Calculated properties

Calculations on rock-salt ScP (Fm-3m) with DFT (PBEsol) yield a G$_H$ of 65.53 GPa, a Young's modulus E in the Hill approximation of 162.4 GPa, a c$_{11}$ of 238.1 GPa, a c$_{12}$ of 36.69 GPa, a c$_{44}$ of 48.83 GPa and a Poisson's ratio (Voigt–Reuss–Hill average) of 0.239.

With PET-OMAD-S (machine-learned potential), we obtain for Ti$_5$WRu$_4$ (P4/mmm) a G$_H$ of 87.16 GPa, a Young's modulus E in the Hill approximation of 228.5 GPa, a c$_{11}$ of 357.1 GPa, a c$_{12}$ of 128.9 GPa, a c$_{13}$ of 120.3 GPa and a c$_{33}$ of 360.0 GPa.

Calculations on FeNb$_2$S$_6$ (Cm) with r2SCAN+D3(BJ) yield a G$_H$ of 28.59 GPa, a Young's modulus E in the Hill approximation of 72.50 GPa and a Poisson's ratio (Voigt–Reuss–Hill average) of 0.268.

Calculations on RbKZnGe (Amm2) with vdW-DF2 yield a G$_H$ of 5.98 GPa, a Young's modulus E in the Hill approximation of 15.61 GPa, a Poisson's ratio (Voigt–Reuss–Hill average) of 0.306, a longitudinal acoustic velocity (polycrystalline average) of 2.659 km/s, a polycrystalline transverse sound velocity of 1.405 km/s and a Debye temperature from elastic wave velocities of 141.6 K.

With DFT (PBEsol), we obtain for YScC$_3$N$_6$ (Cm) a G$_H$ of 49.44 GPa, a Young's modulus E in the Hill approximation of 129.8 GPa, an ω$_{max}$(Γ) of the simulation cell of 2124 cm^-1, an energy of mixing ΔE$_{mix}$ (reference states: Y$_2$C$_3$N$_6$ and Sc$_2$C$_3$N$_6$, both in space group C2/m) of 10.48 meV per atom, a Poisson's ratio (Voigt–Reuss–Hill average) of 0.312 and a longitudinal acoustic velocity (polycrystalline average) of 7.406 km/s.

Calculations on ScZn$_2$Ga$_2$ (I4/mmm) with MACE-MPA-0 (machine-learned potential) yield a G$_H$ of 36.09 GPa, a Young's modulus E in the Hill approximation of 93.52 GPa, a c$_{11}$ of 107.7 GPa, a c$_{12}$ of 56.28 GPa, a c$_{13}$ of 55.56 GPa and a c$_{33}$ of 141.7 GPa.

With EAM (force field), we obtain for Fe12CoNiPt2 (I4/mmm) a G$_H$ of 81.91 GPa, a Young's modulus E in the Hill approximation of 216.3 GPa, an ω$_{max}$(Γ) of the simulation cell of 322.8 cm^-1, an energy of mixing ΔE$_{mix}$ (reference states: Fe$_6$CoPt and Fe$_6$NiPt, both in space group P4/mmm) of 0.001 meV per atom, a Poisson's ratio (Voigt–Reuss–Hill average) of 0.320 and a longitudinal acoustic velocity (polycrystalline average) of 5.402 km/s.

With DFT (r2SCAN), we obtain for YbNi$_2$AsP (Fmm2) a G$_H$ of 63.53 GPa, a Young's modulus E in the Hill approximation of 162.3 GPa, an energy of mixing ΔE$_{mix}$ (reference states: YbNi$_2$P$_2$ and YbNi$_2$As$_2$, both in space group I4/mmm) of 8.286 meV per atom, a Poisson's ratio (Voigt–Reuss–Hill average) of 0.278, a longitudinal acoustic velocity (polycrystalline average) of 4.814 km/s and a polycrystalline transverse sound velocity of 2.671 km/s.

With SevenNet-0 (machine-learned potential), we obtain for Zn$_4$Cu$_3$Ag (R$\bar{3}$m) a G$_H$ of 16.30 GPa, a Young's modulus E in the Hill approximation of 46.38 GPa, an ω$_{max}$(Γ) of the simulation cell of 206.1 cm^-1, an energy of mixing ΔE$_{mix}$ (reference states: ZnAg and ZnCu, both in space group Fd$\bar{3}$m) of 13.66 meV per atom, a Poisson's ratio (Voigt–Reuss–Hill average) of 0.423 and a longitudinal acoustic velocity (polycrystalline average) of 3.836 km/s.

With DFT (PBEsol), we obtain for Ag$_2$In$_2$STe$_2$Se (C2) a G$_H$ of 14.05 GPa, a Young's modulus E in the Hill approximation of 38.31 GPa, an ω$_{max}$(Γ) of the simulation cell of 279.4 cm^-1, an energy of mixing ΔE$_{mix}$ (reference states: Ag$_2$In$_2$STe$_3$ and Ag$_2$In$_2$SSe$_3$, both in space group C2) of 10.54 meV per atom, a Poisson's ratio (Voigt–Reuss–Hill average) of 0.363 and a longitudinal acoustic velocity (polycrystalline average) of 3.358 km/s.

With Stillinger-Weber (force field), we obtain for ordered Cd$_{0.8}$Hg$_{0.2}$S (Imm2) a G$_H$ of 37.66 GPa, a Young's modulus E in the Hill approximation of 94.08 GPa, a Poisson's ratio (Voigt–Reuss–Hill average) of 0.249, a longitudinal acoustic velocity (polycrystalline average) of 4.565 km/s, a polycrystalline transverse sound velocity of 2.639 km/s and a Debye temperature from elastic wave velocities of 298.7 K.

Calculations on Pt$_2$AuCu$_2$Pd$_3$ (C2/m) with PET-OMAD-S (machine-learned potential) yield a G$_H$ of 58.59 GPa, a Young's modulus E in the Hill approximation of 160.2 GPa, an ω$_{max}$(Γ) of the simulation cell of 241.0 cm^-1, an energy of mixing ΔE$_{mix}$ (reference states: Pt$_2$AuCu$_5$ and Pt$_2$AuPd$_5$, both in space group I4/mmm) of -4.501 meV per atom, a Poisson's ratio (Voigt–Reuss–Hill average) of 0.367 and a longitudinal acoustic velocity (polycrystalline average) of 4.300 km/s.

With DFT (PBEsol), we obtain for Co$_2$MoSi$_3$ (R3m) a G$_H$ of 108.5 GPa, a Young's modulus E in the Hill approximation of 277.4 GPa, a c$_{11}$ of 358.3 GPa, a c$_{12}$ of 144.1 GPa and a c$_{13}$ of 123.4 GPa.

Calculations on Ba$_6$Mg$_2$In (Fmmm) with PET-MAD-S 1.6 (machine-learned potential) yield a G$_H$ of 8.99 GPa, a Young's modulus E in the Hill approximation of 21.82 GPa, a Poisson's ratio (Voigt–Reuss–Hill average) of 0.214, a longitudinal acoustic velocity (polycrystalline average) of 2.566 km/s, a polycrystalline transverse sound velocity of 1.548 km/s and a Debye temperature from elastic wave velocities of 139.7 K.

With SevenNet-0 (machine-learned potential), we obtain for SmLu$_3$S$_8$ (P1) a G$_H$ of 32.99 GPa, a Young's modulus E in the Hill approximation of 87.44 GPa, an ω$_{max}$(Γ) of the simulation cell of 404.9 cm^-1, an energy of mixing ΔE$_{mix}$ (reference states: LuS$_2$ and SmS$_2$, both in space group P21/c) of 5.006 meV per atom, a Poisson's ratio (Voigt–Reuss–Hill average) of 0.326 and a longitudinal acoustic velocity (polycrystalline average) of 4.417 km/s.

With GFN1-xTB (tight binding), we obtain for In3AlGaP5 (C2221) a G$_H$ of 29.80 GPa, a Young's modulus E in the Hill approximation of 78.42 GPa, an ω$_{max}$(Γ) of the simulation cell of 379.4 cm^-1, an energy of mixing ΔE$_{mix}$ (reference states: In$_3$Ga$_2$P$_5$ and In$_3$Al$_2$P$_5$, both in space group I$\bar{4}$m2) of -15.40 meV per atom, a Poisson's ratio (Voigt–Reuss–Hill average) of 0.316 and an empirical Vickers hardness estimate of 4.500 GPa.

Calculations on NbVO$_5$ (P4/nmm) with DFT (PBEsol) yield a G$_H$ of 47.13 GPa, a Young's modulus E in the Hill approximation of 121.3 GPa, a c$_{11}$ of 230.0 GPa, a c$_{12}$ of 62.46 GPa and a c$_{13}$ of 53.67 GPa.

Calculations on Mg3Zr4 (P63/m) with PET-OMAD-S (machine-learned potential) yield a G$_H$ of 30.64 GPa, a Young's modulus E in the Hill approximation of 79.78 GPa, a c$_{11}$ of 109.4 GPa, a c$_{12}$ of 52.71 GPa, a c$_{13}$ of 36.46 GPa and a c$_{33}$ of 134.2 GPa.

With PET-OMAD-S (machine-learned potential), we obtain for KHg$_2$AlS$_4$ (I222) a G$_H$ of 12.12 GPa, a Young's modulus E in the Hill approximation of 31.22 GPa, a Poisson's ratio (Voigt–Reuss–Hill average) of 0.287, a longitudinal acoustic velocity (polycrystalline average) of 2.879 km/s, a polycrystalline transverse sound velocity of 1.572 km/s and a Debye temperature from elastic wave velocities of 178.1 K.

With SevenNet-0 (machine-learned potential), we obtain for CoPt$_5$Ni$_4$ (P4/mmm) a G$_H$ of 75.09 GPa, a Young's modulus E in the Hill approximation of 204.5 GPa, a c$_{11}$ of 370.9 GPa, a c$_{12}$ of 149.3 GPa, a c$_{13}$ of 214.2 GPa and a c$_{33}$ of 319.9 GPa.

Calculations on HfGeO$_4$ (P4/nbm) with DFT (PBEsol) yield a G$_H$ of 78.56 GPa, a Young's modulus E in the Hill approximation of 212.6 GPa, a c$_{11}$ of 363.7 GPa, a c$_{12}$ of 186.9 GPa and a c$_{13}$ of 147.6 GPa.

With PET-OMat-S (machine-learned potential), we obtain for CaPdCuZn (R3m) a G$_H$ of 22.70 GPa, a Young's modulus E in the Hill approximation of 58.45 GPa, a c$_{11}$ of 111.1 GPa, a c$_{12}$ of 50.20 GPa, a c$_{13}$ of 16.57 GPa and a c$_{33}$ of 58.86 GPa.

With PET-OMAD-S (machine-learned potential), we obtain for La$_3$Ag$_2$Zn (P4/mmm) (remark: doubtful: it relaxed to a cell whose proportions differ from the given one's by over 8%) a G$_H$ of 11.91 GPa, a Young's modulus E in the Hill approximation of 33.16 GPa, a c$_{11}$ of 64.34 GPa, a c$_{12}$ of 56.49 GPa, a c$_{13}$ of 47.11 GPa and a c$_{33}$ of 49.44 GPa.

Calculations on Y$_2$VAsO$_8$ (I$\bar{4}$m2) with DFT (r2SCAN) yield a G$_H$ of 56.38 GPa, a Young's modulus E in the Hill approximation of 149.2 GPa, a c$_{11}$ of 252.5 GPa, a c$_{12}$ of 46.08 GPa, a c$_{13}$ of 92.07 GPa and a c$_{33}$ of 325.4 GPa.